Calculated properties

Formula, Symmetry, Theory, Remark, "Energy of mixing ΔE_mix (reference states: InP and AlP, both in space group P63mc) [meV per atom]"
AlInP2, Cm, LAK, doubtful: it includes the strain energy of another functional's geometry, 6.892